When Au substituting for Si at the Σ5 (210)[001] symmetric tilt grain boundary in diamond-cubic Si (charge 0, one solute atom per 0.99 nm²) is calculated with DFT (PBEsol) (remark: not checked against measurements), the min E_seg vs. substitutional solute in bulk Si (E_seg < 0: segregation favored) is -0.68 eV.
We ran r2SCAN+rVV10 on a free-standing (101) film of 8 cation layers cut from polar orthorhombic (Pca21) HfO2 (polar axis c, with 3 H2O taken up on each face per 36 Å² cell) (remark: not checked against measurements; it may have no barrier to the lower form; only metastable) and found that its average bond length of H2O coordinated to 1 cation on the positively polarized surface is 2.31 angstrom and its ⟨q_Bader⟩ for H2O coordinated by 1 cation on the positive polar face is 0.00 e.
When a near-interface Ga dangling bond with three N back-bonds at SiO2 on both polar faces of Al0.25Ga0.75N (0.6 Å into the Al0.25Ga0.75N from interface 1, the metal face, (0001), of Al0.25Ga0.75N against SiO2, total charge +1, reaction: Ga-H + H on an anion → bare Ga + H2) is calculated with HISS + transition-state theory with a kT/h prefactor (remark: one path at one site in one model; not checked against measurements), the log10 of the reverse-reaction rate per second with zero-point vibrational energy correction, 125 °C is 10.9 and the log10 of the reverse-reaction rate per second with zero-point vibrational energy correction, 400 °C is 12.0.
When a surface Al atom (bonded to 3 O, and to C of the adsorbate; 0.2 Å below the adsorbate-free surface's top heavy atom) beside reacted AlMe3 (split into C2H6Al (on Al and O) and CH3 (on Al)) on bare a-Al2O3 (coverage 0.90 per nm²) is calculated with r2SCAN ΔSCF on r2SCAN+rVV10 geometries (remark: its lab check passed, but had no case like this; one small patch, and a learned potential made the glass; other products may be lower), the aluminum 2p3/2 core-electron binding energy shift (ΔCEBE) from the same level in the substrate is 0.34 eV, the initial-state contribution to the Al 2p3/2 core-level shift relative to the substrate peak is 0.15 eV and the relaxation contribution to the Al 2p3/2 chemical shift with respect to the substrate peak is 0.19 eV.